DFT results

Mg2SnP2 (P-4m2, tetragonal) by DFT (PBE) => density of states within about 0.4 eV of the Fermi energy 0.432 states/eV per atom, highest zone-center phonon frequency of the computed cell 259.9 cm⁻¹
(10-10)-oriented AgCl surface (P63mc, hexagonal), t_film = 7.3 Å by DFT (PBE) => calculated Eg (direct) 1.490 eV [experiment: bulk AgCl (Fm-3m): smallest direct gap = 5.15 eV]
ThAl2 (Fd-3m, cubic), Zn substituting for Al (ZnAl), 1/16 substitution by r2SCAN meta-GGA => density of states within about 0.4 eV of the Fermi energy 0.760 states/eV per atom
Sr2GaTaO6 (P4/mcc, tetragonal) by DFT (PBEsol) => lattice parameter a 5.549 angstrom, unit-cell parameter c 7.989 angstrom, volumetric mass density 7.046 g/cc, avg. NN distance rNN 2.101 angstrom, average distance from Ga to its 6 nearest neighbors 2.002 angstrom